Computed values

When a parallel bilayer of HfS2 on H-MoTe2 midway between AbA BcA and AbA CaB stacking (sites lettered from the bottom, anions in capitals, strained to a common lattice) is calculated with rev-vdW-DF2 in Quantum ESPRESSO on VASP's geometries (remark: not checked against measurements; rough, as the gap is nearly or fully closed; sensitive to the choice of valence shells), the energy with respect to AbA BcA stacking is 27.09 meV per unit cell.
When a parallel bilayer of CdI2-type ZnCl2 on H-MoTe2 in AbA AbC stacking (sites lettered from the bottom, anions in capitals, strained to a common lattice) is calculated with optB86b-vdW (remark: not checked against measurements; sensitive to the choice of valence shells), the energy with respect to AbA BcA stacking is 55.33 meV per unit cell and the vdW gap d_vdW (atomic plane to atomic plane) is 3.883 Å.